When an H atom (of a hydroxyl; nearest O at 1.017 and 1.56 Å; its O has Ga at 1.89 Å (which has 4 O), Zn at 2.00 Å (4 O), In at 2.48 Å (6 O)) at interstitial H (charge +1; as a hydroxyl; nearest metals Zn at 2.4 Å, In at 2.6 Å, Ga at 2.6 Å, In at 2.8 Å and In at 2.9 Å) in amorphous InGaZnO4 quenched at 270 K/ps is calculated with LAK on r²SCAN geometries (remark: such values missed their lab check, which had only other elements; a learned potential made the glass), the electric quadrupole coupling constant C_Q of the ²H nucleus is 0.152 MHz and the electric field gradient asymmetry parameter is 0.04.